formula; space group; theory; density [g/cm³]; energy above competing phases [meV/atom]; cohesive energy [eV/atom]
Na2NbF7; C2/c; DFT (r2SCAN); 3.47; 4; 4.77